First-principles data

When a free-standing (110) film of 8 cation layers cut from monoclinic (P21/c) Hf0.5Zr0.5O2 (Hf and Zr in alternate planes, at +1.5% biaxial strain, bare) is calculated with HSE06 on r²SCAN+rVV10 geometries (remark: not checked against measurements; the k-mesh can miss a band edge), the IE (higher-E_vac face) is 6.73 eV, the ionisation energy on the lower-vacuum-level side is 6.71 eV, the electron affinity Eea of the termination with the higher vacuum energy is 1.61 eV, the electron affinity Eea of the termination with the lower vacuum energy is 1.60 eV and the calculated energy band gap (counting any surface states) is 5.12 eV.
When Ge–Ge bond rupture on HF2⁻ attack in aqueous medium (germanium represented by the cluster GeH(GeH3)F–GeH3) (3 extra explicit H2O, [etchant] = 1 M, direct, adduct-free alternative to the lowest pathway found) is calculated with ωB97M-V/SMD//B3LYP-D4 (remark: this method missed its lab check; rough, as a constrained structure stands in for a saddle; ωB97M-V's barriers for Ge and SiGe are far above those from measured etch rates), the ΔG‡(25 °C, largest rise from reactants or any earlier minimum) is 137.5 kJ mol⁻¹.
We ran ωB97X-D3(BJ) on gaseous CCl3Br⁻ (doublet, anion of: bromotrichloromethane) and found that its r(C-Cl) (center to ligand) is 1.745 angstrom, its C–Br interatomic distance is 2.686 angstrom, its angle between the C–Br and C–Cl bonds is 107 deg and its angle between two C–Cl bonds is 112 deg.
When dissociative electron attachment to gas-phase GeClI yielding I⁻ and GeCl is calculated with r²SCAN-D4//ωB97X-D3(BJ) (remark: not checked against measurements), the thermochemical reaction threshold ΔE(0 K) is -0.17 eV.
We ran BEEF-vdW on rev-vdW-DF2 geometries on an ordered monolayer of the thiol C6HF5S (R-SH → RS* + ½ H2, R = pentafluorophenyl) on bare Cu(111) (3.04 molecules per nm², 1 per cell) (remark: not checked against measurements) and found that its surface work function prior to functionalisation is 4.97 eV.
We ran DFT-PBEsol on the point defect As_Sb in AlSb (charge-neutral) and found that its As-Al bond length (4 nearest Al atoms) is 2.52 angstrom and its As–Al stretching force constant for the 4 nearest Al neighbors is 4.5 eV/Å².
We ran ωB97X-D3(BJ) on gaseous Rh(CO)3 (name: tricarbonylrhodium) and found that its minimum Rh–C distance between central atom and ligand is 1.888 angstrom, its max. central atom-ligand distance d(Rh-C) is 1.954 angstrom, its minimum bond angle θ(C–Rh–C) is 98 deg and its widest C–Rh–C angle is 165 deg.
We ran HISS on oxygen-vacancy–fluorine complex near the interface of an amorphous HfO2 film on amorphous InGa3Zn2O8 (z = 0.2 Å into amorphous HfO2, with z = 0 at interface 1) (remark: one site in one model; shallow levels aren't counted) and found that its q for E_VBM ≤ EF ≤ E_CBM in a-InGa3Zn2O8 is 1 e.
When an O atom (bonded to 1 In and 2 Ga at 1.86 to 2.15 Å) in low-density a-InGaZnO4 (ρ = 4.75 g/cm³) (quenched structure 1, no defects) is calculated with r²SCAN with semicore states (remark: such values missed their lab check; a learned potential made the glass), the ¹⁷O quadrupolar coupling constant C_Q is 4.43 MHz.
We ran r²SCAN+rVV10 on rearranged amorphous SiO2 with free OH groups after adsorption of 2.8 HCl/nm² (1.45 nm² supercell) (remark: a rebuilt layer, which a real surface needn't reach; from a provisional projection; one patch of a glass that a learned potential made) and found that its pre-modification mean ICOHP of the back bonds to Si that survive, at surface O that becomes bonded to 1 added H is -8.54 eV and its average O-Si back-bond ICOHP after surface modification (unbroken bonds, surface O with 1 added H) is -9.12 eV.
When the point defect Cd_In in InP is calculated with r²SCAN+rVV10 with HSE06 band edges (remark: this method missed its lab check), the highest thermodynamically stable charge state is 0.00 e and the lowest thermodynamically stable charge state is -1 e.
When gaseous EtC≡CEt (name: 3-hexyne) is calculated with PBE0-D3(BJ)//ωB97X-D3(BJ), the vertical ionization potential is 9.14 eV and the adiabatic IP is 8.83 eV.
When the product complex of the gas-phase reaction Ti(N(CH3)2)4 + Si(OH)(NH2)3 → Ti(OSi(NH2)3)(N(CH3)2)3 + HN(CH3)2 (singlet; second reactant: a molecular model of a silanol on nitride; surface modeled: silicon nitride) is calculated with ωB97M-V//ωB97X-D3(BJ) (remark: not checked against measurements), the relative enthalpy at 298 K (vs. separated reactants) is -126.1 kJ mol⁻¹.
When near-interface oxygen vacancy in a-HfO2/a-InGaZnO4 (site in the amorphous InGaZnO4 film, 4.0 Å off interface 1, CN = 3 (Ga)) is calculated with HISS (remark: one site in one model; the glass itself may hold the carrier; includes a wider rearrangement of the stack; not converged with the cell's size; a lower structure may be missing; the same calculation in HSE06 missed its lab check), the thermodynamic transition level ε(+2/0) relative to the valence band maximum of amorphous InGaZnO4 is 3.47 eV.
When substitutional C at a lattice site 0.7 Å below the stepped Rh(211) surface (C does not stay on-site when relaxed) is calculated with rev-vdW-DF2 (remark: this method missed its lab check on pure metals; metastable, as a structure with a displaced host atom lies lower), the substitution energy of C for Rh (C referenced to gas-phase CH4 minus 2 H2, Rh to solid Rh) is 2.43 eV and the E_segr from a like site at 4.5 Å depth to this site (negative if exothermic) is -1.08 eV.
We ran HSE06 on r²SCAN geometries on GaN (P63mc) with Te on 6.25% of the N sites (2.7×10²¹ cm⁻³) (periodic array of neutral dopants, at the undoped r2SCAN lattice, no spin-orbit coupling) (remark: not checked against measurements; its carriers are neither clearly free nor bound; the valence band edge is ill-defined) and found that its calculated in-gap impurity band centroid above the valence band edge is 0.70 eV, its calculated energy of the in-gap impurity band bottom with respect to the valence band edge is -0.08 eV, its calculated upper edge of the in-gap impurity band relative to the VBM is 1.27 eV, its in-gap impurity band (IB) occupancy is 100 %, its weight of the in-gap impurity states on the Te site is 41 % and its weight on the first coordination shell of Te of the impurity band (IB) within the bandgap is 15 %.
When the etch step (*Si)SiBr3 + HF(g) + H2O(g) → *SiH + H2O(g) + SiBr3F(g) (HF breaking the last Si-Si back bond, with H2O as the proton's relay) on Si(111) with one H bonded to every outermost Si atom (1.15 nm² supercell) is calculated with r²SCAN+rVV10 (remark: the saddle covers only a later part of the step), the ZPVE correction to the activation barrier from the adsorbed state is -0.03 eV and the ZPE correction to the transition-state energy (vs. separated reactants) is 0.12 eV.
We ran HSE06 on r²SCAN geometries on an O atom (bonded to 2 In and 1 Ga; 2.90 Å from the defect) at an O vacancy holding two H (charge 0; as two H on metals; the missing O was bonded to 3 In; nearest metals In at 1.9 Å, In at 2.2 Å, In at 2.3 Å, Zn at 2.9 Å and Zn at 3.2 Å) in amorphous In-Ga-Zn oxide (In:Ga:Zn = 4:2:3) (remark: such values missed their lab check; a learned potential made the glass) and found that its ¹⁷O quadrupolar coupling constant C_Q is 3.64 MHz.
We ran RPBE//r²SCAN+rVV10 on the reaction C (adatom) + Ge (top layer) → C (top layer) + Ge (adatom) (an adatom's exchange into the top layer) on clean Si(001)-(2×1) with its surface layer replaced by Ge (2.36 nm² supercell) (remark: not checked against measurements) and found that its energy change of the reaction is -1.18 eV and its ΔEr (product at best site found) is -1.42 eV.
When the gas-phase dissociative electron attachment e⁻ + Si(OH)(OtBu) → Si(OH)⁻ + OtBu is calculated with B2GP-PLYP-D3(BJ)//ωB97X-D3(BJ) (remark: not checked against measurements), the thermochemical reaction threshold ΔE(0 K) is 4.55 eV.
We ran optB88-vdW//rev-vdW-DF2 on MoF6(ads) → MoF5(ads) + F(ads) on hexagonal MoSi2(10-11) (Si termination) (remark: the same calculation in rev-vdW-DF2 missed its lab check; the surface itself rearranges) and found that its barrier height from the adsorbed reactant to the transition state is 0.62 eV and its transition-state energy relative to the gas-phase reactant is -1.52 eV.
We ran transition-state theory on r²SCAN+rVV10 on the reaction [C4H9S]* + Hf(NMe2)4 → NMe2* + [C4H9S]Hf(NMe2)3 (Hf(NMe2)4 = tetrakis(dimethylamido)hafnium) at a full inhibitor layer of butanethiol (bound by BuSH + OH* → C4H9S* + H2O; 3.0 per nm²) on hydroxylated monoclinic ZrO2(-111), with 4.5 bridging OH per nm² (1.33 nm² cell, gas at 10 Pa) (remark: not checked against measurements; in the adsorbed product the ligand only bridges to the surface; no saddle was found; the products lie above the transition state; with estimated vibrations) and found that its common logarithm of the net per-site reaction rate in s⁻¹ at 150 °C, competition from other reactions ignored is -4.5, its common logarithm of the net per-site reaction rate in s⁻¹ at 250 °C, competition from other reactions ignored is -3.0 and its common logarithm of the net per-site reaction rate in s⁻¹ at 350 °C, competition from other reactions ignored is -2.9.
When pyridine adsorbed on fluorinated rutile TiO2(110), with 5.2 terminal F and 5.2 bridging F per nm² (molecularly adsorbed at 0.87 per nm²) is calculated with RPBE-D3//r²SCAN+rVV10 (remark: not checked against measurements; depends on the slab's thickness; the surface is metastable, as it has a lower form), the adsorption energy (negative if bound) is -0.50 eV.
We ran ωB97M-V/SMD//B3LYP-D4 with 12 explicit outer waters on [Sr(C5H7O2)(H2O)6]+ in aqueous media (dodecahedral, singlet, ligand bound by 2 carbonyl O; ligand, in any protonation state: acetylacetonate) and found that its net intrinsic atomic orbital charge of the outer-sphere water molecules is 0.26 e.
When the aqueous [Cr(NH3)4(H2O)2]³⁺ ion (oct., spin mult. 4) is calculated with ωB97M-V/SMD//B3LYP-D4 with no outer waters, the E_HOMO is -11.997 eV, the E_LUMO (possibly a diffuse state) is 0.109 eV, the continuum solvation free energy ΔG_solv is -1866.5 kJ mol⁻¹ and the electric dipole moment with respect to the center of mass is 0.05 D.
When wurtzite GaN with compensating vacancies on 2.08% of the cation sites and compensating vacancies on 2.08% of the N sites (stress-free, Ga47N47 cell, uniform polarization reversal through the layered hexagonal structure) is calculated with DFT (LDA) (remark: not checked against measurements), the ferroelectric switching barrier is 414.0 meV per formula unit and the energy offset of the reversed-polarization state from the starting state, without dopant migration is -0.1 meV per formula unit.
When the reaction Si-CH3 + H2S → Si-SH + CH4 of one molecule with one Si-CH3 bond in OSG (SiCOH) with two methyl groups per three Si atoms (modeled as Si27C18O45H54) (at the bond with the most stable TS found) is calculated with r²SCAN on r²SCAN+rVV10 geometries (remark: barely checked against measurements; the glass is a bond-switching model; probably about 0.2 eV too low, to judge by coupled cluster on molecules), the barrier to reaction from the molecule's energetically most favourable state beside the bond is 2.18 eV.
When the third transition state in the aqueous cleavage of the Si-O bond of Si(OH)2F-OSi(OH)3 (a cluster model of SiO2) by water (helped by acetic acid) (3 further explicit waters, etchant at 1 mol/L, associative path; at this point: Si-O breaks) is calculated with ωB97M-V/SMD//B3LYP-D4, the WBI of the Si–O bond to the leaving group is 0.19, the partial charge on the central Si from IAO population analysis is 1.97 e and the q_IAO(leaving O) is -0.88 e.
When gas-phase OH elimination from RuCl3(OH)⁻ yielding RuCl3⁻ is calculated with ωB97M-V//ωB97X-D3(BJ) (remark: not checked against measurements), the fragmentation energy at 0 K is 2.68 eV.
When the attack of HF2⁻(aq) that breaks the Y–O bond of Y(OH)2(H2O)-OSi(OH)3 (a cluster representing yttrium silicate) (3 added explicit waters, c(etchant) = 1 mol/L, via initial addition of the new group to the metal) is calculated with r²SCAN-D4/SMD//B3LYP-D4 (remark: this method missed its lab check; the metal has fewer neighbors than in many solids, so may react far more easily than its film; the metal may hold too few waters; ωB97M-V's barriers on metals are below measured ones; forms with a further bridge, which can be much lower, were left out), the ΔG‡(25 °C, largest rise from reactants or any earlier minimum) is 39.4 kJ mol⁻¹ and the log10 of the Eyring rate constant per bond (s⁻¹) at 25 °C and 1 M etchant is 5.9.
When SiMe3Cl adsorbed on bare C54-TiSi2(001) (molecularly adsorbed at 0.64 per nm²) is calculated with r²SCAN+rVV10 (remark: the thin slab distorts; the surface is metastable, as it has a lower form; at best metastable, as a reacted form is lower in r2SCAN+rVV10), the d_min(Cl_ads-Ti_surf) is 2.66 angstrom and the maximum change in Si–Cl bond length upon adsorption is 0.056 angstrom.
We ran r²SCAN on r²SCAN+rVV10 geometries on the reaction Si-C + NH3 → Si-NH2 + H-C of one molecule with one Si-C bond in SiOCN glass (H atomic fraction 11%, model stoichiometry Si40O40N18C10H14) (mean of representative bonds, n = 3) (remark: barely checked against measurements; the glass is a bond-switching model; probably about 0.2 eV too low, to judge by coupled cluster on molecules) and found that its reaction barrier measured from the free molecule and the empty glass is 2.46 eV.